Relaxed structures from a DFT study of Ru(cymene)(chd) adsorbed on Ru(10-15) precovered with 5.9 NH per nm²

They can include metastable forms and reference structures, such as a clean host or a free molecule. Learned potentials proposed many of the starting structures, and made any amorphous part.

A slab (C16H32N10Ru101), relaxed in rev-vdW-DF2 with the first 50 atoms held:
159
Lattice="14.2115 0 0 -6.4626 11.9131 0 0 0 30" pbc="T T F"
Ru 7.378 0.919 6
Ru 6.086 3.301 6
Ru 4.793 5.684 6
Ru 3.501 8.067 6
Ru 2.208 10.449 6
Ru 0.273 0.148 6.134
Ru -1.02 2.53 6.134
Ru -2.312 4.913 6.134
Ru -3.605 7.296 6.134
Ru -4.897 9.678 6.134
Ru 4.793 1.058 6.803
Ru 3.501 3.441 6.803
Ru 2.208 5.824 6.803
Ru 0.916 8.206 6.803
Ru -0.377 10.589 6.803
Ru 11.899 0.287 6.937
Ru 10.607 2.67 6.937
Ru 9.314 5.053 6.937
Ru 8.022 7.435 6.937
Ru 6.729 9.818 6.937
Ru 2.208 1.198 7.607
Ru 0.916 3.581 7.607
Ru -0.377 5.963 7.607
Ru -1.669 8.346 7.607
Ru -2.962 10.729 7.607
Ru 9.314 0.427 7.741
Ru 8.022 2.81 7.741
Ru 6.729 5.192 7.741
Ru 5.437 7.575 7.741
Ru 4.144 9.957 7.741
Ru -0.377 1.338 8.411
Ru -1.669 3.72 8.411
Ru -2.962 6.103 8.411
Ru -4.254 8.485 8.411
Ru -5.547 10.868 8.411
Ru 6.729 0.567 8.544
Ru 5.437 2.949 8.544
Ru 4.144 5.332 8.544
Ru 2.852 7.714 8.544
Ru 1.559 10.097 8.544
Ru 11.25 1.477 9.214
Ru 9.957 3.86 9.214
Ru 8.665 6.242 9.214
Ru 7.372 8.625 9.214
Ru 6.08 11.008 9.214
Ru 4.144 0.706 9.348
Ru 2.852 3.089 9.348
Ru 1.559 5.471 9.348
Ru 0.267 7.854 9.348
Ru -1.026 10.237 9.348
Ru 8.675 1.63 10.043
Ru 7.373 3.997 9.99
Ru 6.11 6.379 10.014
Ru 4.786 8.778 10.046
Ru 3.5 11.144 10.008
Ru 1.562 0.848 10.115
Ru 0.286 3.231 10.136
Ru -2.305 7.985 10.13
Ru -3.608 10.386 10.115
Ru -1.018 5.618 10.152
Ru 6.076 1.756 10.769
Ru 4.814 4.127 10.789
Ru 3.503 6.517 10.784
Ru 2.181 8.887 10.788
Ru 0.922 11.276 10.788
Ru 11.876 3.366 10.89
Ru 10.603 5.75 10.927
Ru 13.216 0.979 10.954
Ru 9.264 8.125 10.95
Ru 8.006 10.516 10.966
Ru 3.484 1.877 11.634
Ru 2.222 4.244 11.584
Ru -0.402 9.044 11.648
Ru -1.672 11.43 11.566
Ru 0.961 6.632 11.685
Ru 6.718 8.264 11.708
Ru 5.454 10.645 11.743
Ru 10.59 1.184 11.829
Ru 8 5.922 11.786
Ru 9.348 3.526 11.881
Ru 0.941 1.998 12.323
Ru -3.027 9.193 12.363
Ru -4.263 11.59 12.351
Ru 7.916 1.187 12.48
Ru 6.63 3.595 12.543
Ru -0.24 4.382 12.494
Ru 5.439 6.012 12.483
Ru -1.636 6.904 12.463
Ru 4.183 8.373 12.637
Ru 2.791 10.747 12.621
Ru 12.62 2.267 13.1
Ru 10.024 6.989 13.125
N 8.215 4.546 13.243
Ru 8.702 9.316 13.22
N 4.456 11.658 13.165
Ru 7.492 11.779 13.19
Ru 5.416 1.413 13.282
Ru 4.171 3.69 13.292
Ru 11.405 4.572 13.257
Ru 1.53 8.587 13.316
Ru 0.199 11.02 13.339
N 10.483 2.621 13.367
Ru 2.87 6.134 13.43
N 0.919 5.674 13.478
N -0.432 8.18 13.542
N 4.622 6.97 13.999
Ru -2.357 10.917 13.991
N -2.618 6.35 14.148
N 3.177 9.409 14.064
H 4.735 11.833 14.135
N -1.151 3.87 14.221
H 8.52 4.706 14.21
H -0.952 8.738 14.246
H 10.023 2.359 14.251
H 0.436 6.117 14.273
N 3.287 4.606 14.695
H 5.843 9.556 14.674
H 6.917 7.105 14.903
C 6.839 9.951 14.889
H 4.833 7.046 14.999
H 3.482 9.52 15.038
H 2.476 4.135 15.129
H -2.207 6.539 15.073
H -0.776 4.094 15.152
C 7.861 8.987 15.224
C 6.951 11.35 15.217
C 6.967 0.34 15.331
H 9.344 6.611 15.338
C -4.861 10.943 15.334
C -5.939 11.896 15.332
H 8.048 0.515 15.362
C 6.068 1.494 15.359
H 1.623 1.838 15.375
C -5.045 9.544 15.433
H 6.6 2.447 15.467
H -3.854 11.35 15.535
C 0.019 10.936 15.564
H 6.091 11.909 15.601
H 3.914 1.643 15.671
C 7.438 7.614 15.733
H -0.098 1.99 15.804
H -4.214 8.924 15.77
C 0.788 1.349 15.906
H 0.731 10.16 15.87
C -1.416 10.81 15.917
C 8.605 6.73 16.157
C 4.819 1.398 16.256
H -1.663 9.807 16.314
H 8.243 5.726 16.428
H 5.582 8.369 16.657
C 4.651 0.014 16.893
C 6.464 7.764 16.917
H 1.059 1.278 16.975
H 4.882 2.177 17.038
H 9.138 7.142 17.03
H 6.114 6.776 17.255
H -2.843 11.8 17.264
H 6.962 8.258 17.768
H -1.153 11.855 17.782

A slab (C16H32N10Ru101), relaxed in rev-vdW-DF2 with the first 50 atoms held:
159
Lattice="14.2115 0 0 -6.4626 11.9131 0 0 0 30" pbc="T T F"
Ru 7.378 0.919 6
Ru 6.086 3.301 6
Ru 4.793 5.684 6
Ru 3.501 8.067 6
Ru 2.208 10.449 6
Ru 0.273 0.148 6.134
Ru -1.02 2.53 6.134
Ru -2.312 4.913 6.134
Ru -3.605 7.296 6.134
Ru -4.897 9.678 6.134
Ru 4.793 1.058 6.803
Ru 3.501 3.441 6.803
Ru 2.208 5.824 6.803
Ru 0.916 8.206 6.803
Ru -0.377 10.589 6.803
Ru 11.899 0.287 6.937
Ru 10.607 2.67 6.937
Ru 9.314 5.053 6.937
Ru 8.022 7.435 6.937
Ru 6.729 9.818 6.937
Ru 2.208 1.198 7.607
Ru 0.916 3.581 7.607
Ru -0.377 5.963 7.607
Ru -1.669 8.346 7.607
Ru -2.962 10.729 7.607
Ru 9.314 0.427 7.741
Ru 8.022 2.81 7.741
Ru 6.729 5.192 7.741
Ru 5.437 7.575 7.741
Ru 4.144 9.957 7.741
Ru -0.377 1.338 8.411
Ru -1.669 3.72 8.411
Ru -2.962 6.103 8.411
Ru -4.254 8.485 8.411
Ru -5.547 10.868 8.411
Ru 6.729 0.567 8.544
Ru 5.437 2.949 8.544
Ru 4.144 5.332 8.544
Ru 2.852 7.714 8.544
Ru 1.559 10.097 8.544
Ru 11.25 1.477 9.214
Ru 9.957 3.86 9.214
Ru 8.665 6.242 9.214
Ru 7.372 8.625 9.214
Ru 6.08 11.008 9.214
Ru 4.144 0.706 9.348
Ru 2.852 3.089 9.348
Ru 1.559 5.471 9.348
Ru 0.267 7.854 9.348
Ru -1.026 10.237 9.348
Ru 8.651 1.621 10.011
Ru 7.38 4.004 9.989
Ru 6.104 6.396 10.02
Ru 4.797 8.776 9.993
Ru 3.507 11.167 9.996
Ru 1.559 0.843 10.111
Ru 0.275 3.238 10.143
Ru -2.305 7.992 10.136
Ru -3.614 10.381 10.128
Ru -1.045 5.595 10.162
Ru 6.047 1.74 10.764
Ru 4.779 4.144 10.77
Ru 3.494 6.539 10.799
Ru 2.203 8.879 10.792
Ru 0.883 11.28 10.794
Ru 13.189 0.971 10.921
Ru 11.89 3.373 10.919
Ru 10.606 5.741 10.925
Ru 9.291 8.122 10.938
Ru 8 10.499 10.937
Ru 0.901 6.645 11.533
Ru 3.461 1.853 11.63
Ru 2.203 4.244 11.638
Ru -0.386 9.041 11.646
Ru -1.687 11.427 11.584
Ru 6.661 8.258 11.724
Ru 5.365 10.65 11.736
Ru 10.602 1.081 11.832
Ru 8.002 5.938 11.789
Ru 9.358 3.534 11.87
Ru 0.916 1.956 12.308
Ru -2.993 9.216 12.375
Ru -4.32 11.556 12.37
Ru 7.897 1.246 12.505
Ru 6.64 3.605 12.496
Ru -0.22 4.441 12.502
Ru -1.572 6.89 12.492
Ru 4.184 8.408 12.518
Ru 2.746 10.726 12.492
Ru 5.381 6.019 12.55
Ru 12.591 2.192 13.128
Ru 10.062 6.99 13.123
N 9.529 2.049 13.233
Ru 4.243 3.805 13.236
N 8.224 4.553 13.223
Ru 11.44 4.621 13.21
Ru 8.676 9.26 13.152
Ru 7.399 11.725 13.199
N 11.813 0.276 13.35
Ru 5.416 1.408 13.29
Ru 2.916 6.198 13.401
Ru 1.636 8.551 13.422
N -0.349 8.149 13.528
Ru 0.314 11.082 13.535
N 1.527 4.699 13.556
Ru -2.509 11.06 14.063
H 11.29 0.026 14.202
H 9.869 2.204 14.195
N -1.198 3.823 14.174
H 8.507 4.667 14.203
N -2.572 6.376 14.166
H 1.658 4.005 14.31
N 3.307 7.923 14.293
H -0.87 8.652 14.268
N 1.995 10.339 14.305
N 4.571 5.399 14.363
H 5.987 9.841 14.942
H 2.05 1.884 15.024
H 6.796 7.374 14.976
C 7.036 10.15 14.993
H -0.795 4.052 15.093
H -2.196 6.575 15.104
H 9.189 6.556 15.097
C 0.923 0.054 15.206
H 3.662 8.088 15.242
C 8.016 9.11 15.204
C 6.066 1.67 15.337
H 4.885 5.579 15.323
C -4.83 9.55 15.266
H 2.354 10.481 15.26
C -4.44 10.976 15.324
C 7.325 11.518 15.308
C 6.851 0.433 15.413
H 6.697 2.568 15.353
H 7.932 0.526 15.564
C 1.239 1.46 15.64
H 0.353 2.106 15.557
H -4.084 8.842 15.637
H 13.009 0.271 15.697
H 3.985 2.168 15.724
C 7.489 7.779 15.742
C -0.264 11.105 15.708
C 8.57 6.742 16.004
H 0.328 10.264 16.087
C -1.685 11.159 16.051
C 4.858 1.786 16.278
H 8.12 5.779 16.297
H -3.906 11.19 16.257
H -2.037 10.219 16.513
H 1.582 1.468 16.691
H 9.258 7.054 16.806
H 5.839 8.685 16.888
C 4.505 0.458 16.952
C 6.692 8.009 17.041
H 5.077 2.547 17.051
H 3.467 0.483 17.319
H 6.303 7.052 17.425
H 7.335 8.45 17.82
H 5.137 0.338 17.855

A slab (C16H32N10Ru101), relaxed in rev-vdW-DF2 with the first 50 atoms held:
159
Lattice="14.2115 0 0 -6.4626 11.9131 0 0 0 30" pbc="T T F"
Ru 7.378 0.919 6
Ru 6.086 3.301 6
Ru 4.793 5.684 6
Ru 3.501 8.067 6
Ru 2.208 10.449 6
Ru 0.273 0.148 6.134
Ru -1.02 2.53 6.134
Ru -2.312 4.913 6.134
Ru -3.605 7.296 6.134
Ru -4.897 9.678 6.134
Ru 4.793 1.058 6.803
Ru 3.501 3.441 6.803
Ru 2.208 5.824 6.803
Ru 0.916 8.206 6.803
Ru -0.377 10.589 6.803
Ru 11.899 0.287 6.937
Ru 10.607 2.67 6.937
Ru 9.314 5.053 6.937
Ru 8.022 7.435 6.937
Ru 6.729 9.818 6.937
Ru 2.208 1.198 7.607
Ru 0.916 3.581 7.607
Ru -0.377 5.963 7.607
Ru -1.669 8.346 7.607
Ru -2.962 10.729 7.607
Ru 9.314 0.427 7.741
Ru 8.022 2.81 7.741
Ru 6.729 5.192 7.741
Ru 5.437 7.575 7.741
Ru 4.144 9.957 7.741
Ru -0.377 1.338 8.411
Ru -1.669 3.72 8.411
Ru -2.962 6.103 8.411
Ru -4.254 8.485 8.411
Ru -5.547 10.868 8.411
Ru 6.729 0.567 8.544
Ru 5.437 2.949 8.544
Ru 4.144 5.332 8.544
Ru 2.852 7.714 8.544
Ru 1.559 10.097 8.544
Ru 11.25 1.477 9.214
Ru 9.957 3.86 9.214
Ru 8.665 6.242 9.214
Ru 7.372 8.625 9.214
Ru 6.08 11.008 9.214
Ru 4.144 0.706 9.348
Ru 2.852 3.089 9.348
Ru 1.559 5.471 9.348
Ru 0.267 7.854 9.348
Ru -1.026 10.237 9.348
Ru 8.658 1.617 10.02
Ru 7.382 3.993 9.991
Ru 4.788 8.765 10.045
Ru 3.5 11.149 10.009
Ru 1.562 0.848 10.118
Ru 0.282 3.225 10.134
Ru 6.091 6.381 10.058
Ru -2.304 7.991 10.129
Ru -3.606 10.388 10.114
Ru -1.021 5.612 10.157
Ru 6.074 1.76 10.79
Ru 4.809 4.147 10.767
Ru 3.501 6.52 10.787
Ru 2.186 8.892 10.787
Ru 0.916 11.279 10.8
Ru 13.2 0.971 10.948
Ru 11.886 3.355 10.916
Ru 10.602 5.745 10.923
Ru 9.267 8.132 10.946
Ru 8.009 10.512 10.963
Ru 3.464 1.863 11.623
Ru 2.205 4.237 11.606
Ru -0.409 9.047 11.645
Ru -1.675 11.429 11.565
Ru 0.918 6.632 11.658
Ru 6.72 8.27 11.719
Ru 5.459 10.626 11.738
Ru 10.62 1.14 11.822
Ru 8.023 5.94 11.765
Ru 9.362 3.529 11.856
Ru 0.934 1.989 12.324
Ru -3.026 9.197 12.356
Ru -4.265 11.59 12.352
Ru 7.923 1.218 12.533
Ru -0.256 4.377 12.491
Ru -1.646 6.909 12.489
Ru 6.667 3.626 12.599
Ru 5.485 6.022 12.647
Ru 2.802 10.732 12.614
Ru 4.169 8.389 12.652
Ru 12.655 2.247 13.117
Ru 10.029 7.002 13.122
N 9.554 2.086 13.244
Ru 4.138 3.76 13.198
N 8.328 4.577 13.201
Ru 11.415 4.641 13.22
Ru 8.702 9.319 13.229
N 4.493 11.627 13.174
Ru 7.482 11.776 13.189
Ru 5.407 1.383 13.291
Ru 2.843 6.133 13.32
Ru 1.517 8.59 13.3
Ru 0.206 11.035 13.34
N 0.935 5.638 13.487
N -0.439 8.184 13.544
N 4.5 7.009 14.045
Ru -2.359 10.934 13.997
N 5.73 4.586 14.084
N 3.148 9.417 14.081
H 9.895 2.243 14.206
N -1.22 3.863 14.205
H 8.572 4.7 14.191
N -2.627 6.389 14.192
H -0.964 8.75 14.238
H 4.729 11.782 14.159
H 0.472 6.1 14.284
H 5.836 9.581 14.684
H 6.878 7.143 14.927
C 6.834 9.973 14.897
H 6.045 4.76 15.048
H 4.738 7.129 15.035
H 3.468 9.538 15.049
H -0.825 4.1 15.126
H -2.238 6.608 15.121
C 7.853 9.005 15.233
C 6.953 11.371 15.225
C 0.528 0.001 15.318
C 6.168 1.419 15.33
H 9.306 6.613 15.337
C -4.86 10.952 15.309
C 7.002 0.209 15.36
H 8.088 0.315 15.429
H 1.637 1.858 15.364
H 6.763 2.338 15.416
C -5.05 9.555 15.437
H -3.851 11.358 15.504
H 12.562 0.024 15.611
H 4.024 1.726 15.601
C -0.047 10.855 15.602
H -0.078 2.01 15.807
C 7.418 7.641 15.754
H -4.221 8.935 15.778
C 0.806 1.364 15.895
H 0.601 10.013 15.87
C -1.482 10.825 15.944
C 4.904 1.433 16.209
C 8.578 6.741 16.164
H 8.211 5.74 16.444
H -1.8 9.85 16.36
H 5.58 8.416 16.696
C 4.63 0.081 16.877
C 6.462 7.809 16.95
H 1.083 1.284 16.962
H 5.003 2.225 16.975
H 9.125 7.147 17.031
H 3.584 0.028 17.221
H 6.112 6.827 17.308
H 6.974 8.309 17.788
H -1.204 11.907 17.785

A slab (C16H32N10Ru101), relaxed in rev-vdW-DF2 with the first 50 atoms held:
159
Lattice="14.2115 0 0 -6.4626 11.9131 0 0 0 30" pbc="T T F"
Ru 7.378 0.919 6
Ru 6.086 3.301 6
Ru 4.793 5.684 6
Ru 3.501 8.067 6
Ru 2.208 10.449 6
Ru 0.273 0.148 6.134
Ru -1.02 2.53 6.134
Ru -2.312 4.913 6.134
Ru -3.605 7.296 6.134
Ru -4.897 9.678 6.134
Ru 4.793 1.058 6.803
Ru 3.501 3.441 6.803
Ru 2.208 5.824 6.803
Ru 0.916 8.206 6.803
Ru -0.377 10.589 6.803
Ru 11.899 0.287 6.937
Ru 10.607 2.67 6.937
Ru 9.314 5.053 6.937
Ru 8.022 7.435 6.937
Ru 6.729 9.818 6.937
Ru 2.208 1.198 7.607
Ru 0.916 3.581 7.607
Ru -0.377 5.963 7.607
Ru -1.669 8.346 7.607
Ru -2.962 10.729 7.607
Ru 9.314 0.427 7.741
Ru 8.022 2.81 7.741
Ru 6.729 5.192 7.741
Ru 5.437 7.575 7.741
Ru 4.144 9.957 7.741
Ru -0.377 1.338 8.411
Ru -1.669 3.72 8.411
Ru -2.962 6.103 8.411
Ru -4.254 8.485 8.411
Ru -5.547 10.868 8.411
Ru 6.729 0.567 8.544
Ru 5.437 2.949 8.544
Ru 4.144 5.332 8.544
Ru 2.852 7.714 8.544
Ru 1.559 10.097 8.544
Ru 11.25 1.477 9.214
Ru 9.957 3.86 9.214
Ru 8.665 6.242 9.214
Ru 7.372 8.625 9.214
Ru 6.08 11.008 9.214
Ru 4.144 0.706 9.348
Ru 2.852 3.089 9.348
Ru 1.559 5.471 9.348
Ru 0.267 7.854 9.348
Ru -1.026 10.237 9.348
Ru 8.668 1.663 10.029
Ru 7.392 4.006 10.01
Ru 6.099 6.359 10.037
Ru 4.788 8.77 10.043
Ru 3.494 11.13 10.005
Ru 1.557 0.839 10.128
Ru 0.278 3.227 10.125
Ru -1.04 5.605 10.135
Ru -2.303 7.985 10.146
Ru -3.619 10.386 10.117
Ru 6.078 1.777 10.81
Ru 4.785 4.14 10.787
Ru 3.491 6.543 10.79
Ru 2.214 8.89 10.787
Ru 0.874 11.271 10.778
Ru 13.195 0.98 10.922
Ru 11.882 3.358 10.903
Ru 10.616 5.743 10.924
Ru 9.297 8.128 10.927
Ru 8.015 10.513 10.952
Ru 0.895 6.65 11.537
Ru 3.46 1.846 11.616
Ru 2.171 4.27 11.649
Ru -1.731 11.403 11.586
Ru 10.558 1.079 11.703
Ru 6.662 8.242 11.73
Ru -0.408 9.085 11.669
Ru 5.4 10.682 11.792
Ru 9.374 3.442 11.896
Ru 8.004 5.966 11.887
Ru 0.89 2.005 12.311
Ru -2.995 9.225 12.298
Ru -0.314 4.401 12.385
Ru 8.004 1.164 12.493
Ru 5.32 6.049 12.497
Ru -1.522 6.883 12.473
Ru 2.733 10.776 12.477
Ru -4.265 11.562 12.459
Ru 6.575 3.579 12.64
Ru 4.13 8.418 12.634
Ru 12.437 2.201 13.108
Ru 10.111 6.966 13.138
Ru 4.155 3.738 13.23
N 8.239 4.46 13.185
Ru 11.439 4.627 13.154
Ru 8.656 9.244 13.237
Ru 7.347 11.729 13.24
Ru 5.382 1.46 13.334
Ru 2.81 6.15 13.269
Ru 1.527 8.513 13.258
Ru 0.305 10.988 13.343
N 11.774 0.235 13.355
N 1.4 4.654 13.547
N 10.551 2.917 13.59
N 8.211 7.226 13.564
N -0.456 8.227 13.553
Ru 6.182 9.372 13.955
H 8.573 4.635 14.145
N 2.026 11.845 14.057
N -2.511 6.316 14.157
H 4.752 11.895 14.182
H 1.539 3.977 14.313
H 10.007 2.581 14.396
N 5.676 3.158 14.415
H 7.702 6.93 14.409
H -0.924 8.655 14.365
C 2.034 0.356 14.613
C -3.78 10.999 14.626
N 5.748 0.089 14.681
H 2.678 1.24 14.673
H -2.688 11.004 14.718
H 5.423 6.157 14.768
C 3.131 8.011 14.824
H 8.744 0.1 15.041
C 4.133 9.067 15.013
H 3.7 10.071 15.032
C 0.654 0.501 15.092
H -2.092 6.515 15.074
H 2.086 8.419 15.104
C -4.492 9.806 15.088
H 0.573 2.636 15.16
C 3.371 6.646 15.288
H 6.01 3.333 15.37
C 8.313 9.914 15.39
C 7.669 11.224 15.401
H 6.228 0.38 15.548
H 12.397 1.818 15.458
H -2.692 8.663 15.465
C 4.803 6.334 15.686
C 0.348 1.798 15.845
C 5.324 8.819 15.793
H 2.593 6.23 15.941
C -3.683 8.831 15.911
H -4.182 7.857 16.017
H 6.77 11.334 16.013
H 7.913 9.15 16.065
H 4.841 5.388 16.248
C 13.109 1.965 16.294
C 5.475 7.469 16.465
H 5.608 9.657 16.453
H 6.539 7.225 16.641
H -1.264 2.982 16.68
H 2.338 1.878 16.786
H -3.526 9.256 16.921
H 12.846 1.254 17.094
C 1.276 1.909 17.069
H 5.011 7.537 17.47
H 1.091 2.853 17.604
H 1.087 1.078 17.769

A slab (C16H32N10Ru101), relaxed in rev-vdW-DF2 with the first 50 atoms held:
159
Lattice="14.2115 0 0 -6.4626 11.9131 0 0 0 30" pbc="T T F"
Ru 7.378 0.919 6
Ru 6.086 3.301 6
Ru 4.793 5.684 6
Ru 3.501 8.067 6
Ru 2.208 10.449 6
Ru 0.273 0.148 6.134
Ru -1.02 2.53 6.134
Ru -2.312 4.913 6.134
Ru -3.605 7.296 6.134
Ru -4.897 9.678 6.134
Ru 4.793 1.058 6.803
Ru 3.501 3.441 6.803
Ru 2.208 5.824 6.803
Ru 0.916 8.206 6.803
Ru -0.377 10.589 6.803
Ru 11.899 0.287 6.937
Ru 10.607 2.67 6.937
Ru 9.314 5.053 6.937
Ru 8.022 7.435 6.937
Ru 6.729 9.818 6.937
Ru 2.208 1.198 7.607
Ru 0.916 3.581 7.607
Ru -0.377 5.963 7.607
Ru -1.669 8.346 7.607
Ru -2.962 10.729 7.607
Ru 9.314 0.427 7.741
Ru 8.022 2.81 7.741
Ru 6.729 5.192 7.741
Ru 5.437 7.575 7.741
Ru 4.144 9.957 7.741
Ru -0.377 1.338 8.411
Ru -1.669 3.72 8.411
Ru -2.962 6.103 8.411
Ru -4.254 8.485 8.411
Ru -5.547 10.868 8.411
Ru 6.729 0.567 8.544
Ru 5.437 2.949 8.544
Ru 4.144 5.332 8.544
Ru 2.852 7.714 8.544
Ru 1.559 10.097 8.544
Ru 11.25 1.477 9.214
Ru 9.957 3.86 9.214
Ru 8.665 6.242 9.214
Ru 7.372 8.625 9.214
Ru 6.08 11.008 9.214
Ru 4.144 0.706 9.348
Ru 2.852 3.089 9.348
Ru 1.559 5.471 9.348
Ru 0.267 7.854 9.348
Ru -1.026 10.237 9.348
Ru 8.682 1.639 10.021
Ru 7.378 3.992 9.992
Ru 6.099 6.39 10.034
Ru 4.786 8.77 10.013
Ru 3.513 11.131 10.017
Ru 1.574 0.831 10.142
Ru 0.263 3.238 10.12
Ru -1.027 5.611 10.131
Ru -2.301 7.984 10.119
Ru -3.627 10.391 10.133
Ru 6.081 1.761 10.792
Ru 4.791 4.13 10.789
Ru 3.485 6.526 10.777
Ru 2.212 8.905 10.795
Ru 0.896 11.288 10.768
Ru 13.165 0.967 10.937
Ru 11.864 3.355 10.941
Ru 10.61 5.763 10.923
Ru 9.28 8.121 10.941
Ru 8.025 10.526 10.938
Ru 3.463 1.888 11.606
Ru 2.141 4.227 11.607
Ru 0.864 6.627 11.595
Ru -0.431 9.036 11.612
Ru -1.743 11.386 11.598
Ru 10.563 1.091 11.749
Ru 9.354 3.475 11.802
Ru 8.001 5.907 11.83
Ru 6.747 8.235 11.832
Ru 5.41 10.68 11.836
Ru 0.904 2.044 12.312
Ru -2.957 9.181 12.308
Ru -0.297 4.427 12.375
Ru -1.601 6.87 12.367
Ru -4.157 11.628 12.378
Ru 7.976 1.208 12.462
Ru 5.316 5.967 12.481
Ru 2.69 10.805 12.545
Ru 6.597 3.569 12.651
Ru 4.014 8.298 12.653
Ru 12.547 2.165 13.181
N 8.29 4.428 13.2
Ru 11.382 4.618 13.21
Ru 2.807 6.147 13.226
Ru 9.989 7.02 13.191
N 5.65 9.222 13.198
Ru 8.767 9.324 13.213
Ru 0.248 10.948 13.223
Ru 7.397 11.794 13.212
Ru 5.455 1.386 13.255
Ru 4.155 3.812 13.276
Ru 1.588 8.604 13.342
N 11.85 0.271 13.403
N 7.993 7.428 13.412
N -1.18 3.85 14.09
N -2.564 6.43 14.087
N -5.143 11.112 14.051
H 11.317 0.002 14.24
H 8.553 4.611 14.177
H 5.987 9.395 14.155
H 7.484 7.122 14.251
N 1.791 10.368 14.348
N 5.65 3.038 14.385
N 3.099 7.736 14.398
H 9.665 1.847 14.989
H -0.733 4.03 14.997
H -2.145 6.698 14.985
H -4.726 11.341 14.959
H 5.967 3.21 15.347
H 2.12 10.533 15.305
H 3.397 7.939 15.359
H 5.593 6.981 15.566
H 8.279 1.129 15.846
C 9.348 1.38 15.939
H 9.914 0.44 16.059
H 8.861 6.888 16.07
H 10.329 4.885 16.212
H 11.528 2.987 16.294
C 8.423 5.938 16.391
C 9.277 4.788 16.485
C 6.135 7.061 16.528
H 6.707 8.001 16.531
C 7.038 5.874 16.715
C 8.773 3.563 16.986
C 9.624 2.318 17.124
C 11.122 2.605 17.245
C 6.539 4.645 17.236
H 5.378 7.113 17.325
C 7.393 3.514 17.377
H 11.666 1.677 17.478
H 5.492 4.575 17.545
H 7.002 2.594 17.82
H 9.292 1.812 18.049
H 11.328 3.336 18.04
Ru 8.318 5.198 18.456
H 9.787 7.584 18.933
H -2.672 5.896 19.452
C 9.541 6.669 19.485
H 7.515 7.442 20.037
C 8.225 6.611 20.058
C 10.719 6.009 20.179
H 10.974 3.846 20.373
C 8.874 4.32 20.36
H 8.57 3.281 20.532
C 7.851 5.315 20.534
C 10.308 4.64 20.747
H 6.845 5.103 20.903
H -3.105 6.669 20.979
H 10.408 4.626 21.849
